DFT results

Compound & Space group & System & Theory & Calculated energy gap [eV] \\
\hline
ZrGeO$_4$ & No. 65 & +1% uniaxial deformation along [100] & HSE06@PBE & 3.19 \\